Calculated properties

* BiLuLi2Te4 in P2/m: BEEF-vdW (remark: doubtful) electron band mass 0.24 mₑ
* w-BN, +1.2% strain applied along the [11-20] axis: DFT (r2SCAN) lattice constant a 2.551 angstrom, unit-cell edge length c 4.209 angstrom, density 3.451 g/cm3, mean distance to the closest neighbouring atom 1.562 angstrom, minimum first-shell coordination distance d_min of B 1.562 angstrom, distance from B to its farthest first-shell neighbor 1.577 angstrom [measured: unstrained BN (w-BN, P63mc): a = 2.55, c = 4.213 Å (298 K, X-ray structural analysis); unstrained BN (wurtzite, P63mc): density 3.48 g/cm³ (300 K)]
* Ga2ScN3 in Immm: DFT (r2SCAN) mean atomic volume 10.2 Å³/atom
* ZrLiRbF6 in P312: hybrid DFT (HSE06) (remark: without LO-TO splitting) highest-frequency Γ mode without LO–TO splitting 582 cm-1